fluorinated monoclinic HfO2(001), with 7.6 bridging F per nm², C atom (bonded to 3 H and C) of intact adsorbed acetic acid, coverage 0.95 per nm² / PBEsol ΔSCF on r2SCAN+rVV10 geometries (remark: not checked against measurements; one of several forms of this termination; the surface is metastable, as it has a lower form) / C 1s core-electron binding energy shift (ΔCEBE) relative to C bound to 3 H and C in an isolated AcOH molecule -0.10 eV